Computed values

ScAlSi (Pnma) | r2SCAN | average interband ε₂ between 800 and 2500 nm 43
PdPt3 (I4/mmm) | r2SCAN | average interband ε₂ between 800 and 2500 nm 60
KNiAs (C2/m) | r2SCAN+rVV10 | average interband ε₂ between 800 and 2500 nm 21
FeCoIr3 (R3m) | r2SCAN | average interband ε₂ between 800 and 2500 nm 78
RhSi2 (Cmce) | r2SCAN | average interband ε₂ between 800 and 2500 nm 27
ScRuIn (Cmcm) | r2SCAN | average interband ε₂ between 800 and 2500 nm 33
Sr2AgGa7 (P-4m2) | r2SCAN | average interband ε₂ between 800 and 2500 nm 27
Y7Ir2Te2 (Imm2) | r2SCAN | average interband ε₂ between 800 and 2500 nm 29
Nb2Mo2C3 (C2/m) | r2SCAN | average interband ε₂ between 800 and 2500 nm 41
La2Rh4ZnAs3 (P-4m2) | r2SCAN | average interband ε₂ between 800 and 2500 nm 29
TaNb4Mn5 (P4/mmm) | r2SCAN | average interband ε₂ between 800 and 2500 nm 16
ordered ZrCuGe0.5Si0.5As (P-4m2) | r2SCAN | average interband ε₂ between 800 and 2500 nm 27